Calculated properties

1. BaPbZr2O6 (space group P4/mmm), +1% biaxial strain in the (001) plane, other dimensions held: DFT (LDA) (remark: doubtful) average electron effective mass 0.50 mₑ
2. CuGaO2 (space group Cmmm), Cmmm starting geometry, form 1: DFT-PBEsol (remark: doubtful) N(E) within ~0.2 eV of E_F 0.249 states/eV per atom
3. SiGe (space group C2/m), (100) in-plane biaxial strain of -1.5%: GFN1-xTB (tight binding) strain energy per atom 5.000 meV/atom, average in-plane stress (tensile positive) -2.332 GPa
4. In4Ga2Se5S, two-dimensional crystal, -0.75% in-plane biaxial strain: PBE+D3 (remark: doubtful) EA 3.88 eV
5. Nb8As3P5 (space group Cm), (001) in-plane biaxial strain of +3%: DFT-PBEsol average volume per atom 16.7 Å³ per atom
6. SiC (space group R3m), 9 GPa: GFN1-xTB (tight binding) N(E) within ~0.2 eV of E_F 0.146 states/eV per atom
7. Y3InC (space group Pm-3m), +1.2% biaxial strain in the (110) plane: DFT-r2SCAN lowest zone-centre optic mode frequency (negative when imaginary) 92.68 cm⁻¹
8. TiWPtAl (space group P4mm): DFT-PBEsol average volume per atom 15.0 Å³ per atom
9. β-Si3N4 (space group P63/m), +0.5% biaxial strain in the (0001) plane: PET-OMat-S+D3(BJ) (machine-learned potential) strain energy per atom 0.847 meV/atom, average in-plane stress (tensile positive) 2.638 GPa
10. V2W3N5 (space group P-6m2), +2.4% uniaxial strain parallel to [0001]: PET-MAD-S 1.6 (machine-learned potential) average volume per atom 9.7 Å³ per atom
11. SrCaTiO4 (space group I4mm): DFT-PBE computed lowest direct bandgap 2.143 eV
12. La2YAl3O9 (space group P-3m1): DFT-r2SCAN average electron effective mass 0.53 mₑ
13. cubic Laves phase YCo2: DFT-PBEsol mass per unit volume 7.863 g/cm^3, average nearest-neighbor distance ⟨d_NN⟩ 2.633 Å, length of lattice vector a 7.043 Å, mean bond length between the Y site and its 16 nearest neighbours 2.952 Å; vs observed: a = 7.221 Å (MgCu2 type)
14. SiGe3 (space group P3m1), (0001) in-plane biaxial strain of +1.5%: GFN1-xTB (tight binding) average volume per atom 24.2 Å³ per atom
15. Ta4RuS8 (space group P-3m1), (0001) in-plane biaxial strain of +3%: DFT-r2SCAN N(E) within ~0.4 eV of E_F 0.439 states/eV per atom
16. LiNb2O4 (space group Fd-3m): DFT-PBEsol computed E_g 0.00 eV
17. β-HGaO2 (space group Pmn21): DFT-PBEsol low-frequency dielectric constant 14.2
18. Ta2AsP (space group Pmm2): DFT-PBE average volume per atom 16.8 Å³ per atom
19. LiCaHGeO4 (space group P21), cell parameters taken from LiCaHSiO4: PBE+D3(BJ) harmonic mean of the directional hole effective masses 1.718 mₑ
20. Mg7Mn (space group Fm-3m): DFT-PBEsol (remark: not the ground state) N(E) within ~0.2 eV of E_F 0.684 states/eV per atom, spin polarisation in the vicinity of the Fermi level -38.57 %, maximum local spin moment 3.599 μ_B
21. CuZn2O3 (space group R3), 5 GPa: DFT-PBEsol magnetization M 0.13 Bohr magnetons per atom
22. PtSi (space group Pm-3m): RPBE bulk modulus K 176 GPa
23. In3Ga2AlN6 (space group Cm), 12 GPa: HSE06@PBE computed lowest direct bandgap 1.890 eV
24. AlIn2GaO6 (space group R3): vdW-DF2 average electron effective mass 0.22 mₑ
25. CaCO3 (space group Pnma), +2.4% biaxial strain in the (001) plane: DFT-r2SCAN (remark: doubtful) harmonic mean of the directional hole effective masses 2.802 mₑ
26. C (space group Fd-3m), +1.5% uniaxial strain along [001]: DFT-PBE mass per unit volume 3.455 g/cm^3, average nearest-neighbor distance ⟨d_NN⟩ 1.554 Å, min. C–1NN distance 1.554 Å, distance from carbon to the furthest atom in its first coordination sphere 1.554 Å, mean transverse strain ε_trans -0.147 %; vs observed: unstrained C (diamond, Fd-3m): density = 3.5 g/cm³ (CVD)
27. α-WO3 (space group P4/nmm), +1.5% uniaxial strain parallel to [001]: DFT-PBEsol (remark: doubtful) average electron effective mass 0.24 mₑ; vs observed: unstrained WO3 (P21/c): electron mass = 0.9 m_e (298 K, approximate value)
28. Fe3In2 (space group R-3m), (0001) in-plane biaxial strain of +1%: DFT-PBEsol lattice strain perpendicular to the (0001) planes -0.454 %
29. Zr2N2ClBr (space group Pmm2): PBE+D3(BJ) (remark: without LO-TO splitting) ω_max(Γ) 645 cm⁻¹
30. InGaN2 (space group Pmn21), (001) in-plane biaxial strain of +2%: DFT-PBE (remark: doubtful: the gap is so narrow that the bands may be inverted) average electron effective mass 0.04 mₑ
31. BaSrTi2O6 (space group I4mm), +4.5% uniaxial strain parallel to [100]: PET-OMAD-S (machine-learned potential) strain energy per atom 19.11 meV/atom, uniaxial tensile stress (negative in compression) 11.07 GPa
32. AlGaNAs (space group Pmm2): PBE+D3(BJ) N(E) within ~0.2 eV of E_F 0.184 states/eV per atom, average v_F 5.568 10⁵ m/s